{"formula": "GePdNi2Si2", "sg": "P4mm", "xc": "SCAN", "density of states within about 0.2 eV of the Fermi level [states/eV per atom]": 0.447}
{"formula": "LiCsI2", "sg": "P4/nmm", "xc": "r2SCAN+D4", "formation energy [eV/atom]": -1.8}